With DFT (r2SCAN), we obtain for Hg3ZnTe4 in R3m a volume of 33.8 Å³/atom. Calculations on GaB3N2As2 in P-6m2 with RPA@r2SCAN (remark: doubtful: it includes the strain energy of another functional's geometry) yield a formation energy of 1.64 eV/atom. With DFT (r2SCAN), we obtain for Na2MgSiS4 in I-42m a volume of 20.2 Å³/atom. With DFT (PBEsol), we obtain for sillimanite (Al2SiO5) in Pnma a formation energy of -3.04 eV/atom. Experimentally, Al2SiO5 (Pnma) has a formation enthalpy of -2587.8 kJ/mol (sillimanite, 298 K).